Compound	Functional	In–C bond distance (reacting bond, first reactant) [Å]	Mayer bond order of the reacting In-C bond in the first reactant	Hirshfeld stockholder charge of the first reactant's indium atom [e]	Internuclear distance of the reacting H–O bond in the second reactant [Å]	Mayer bond order of the reacting H-O bond in the second reactant
the gas-phase protolysis In(CH3)3 + CH3CH2OH → In(CH3CH2O)(CH3)2 + CH4	ωB97X-D3(BJ)	2.15	1.03	0.60	0.96	0.98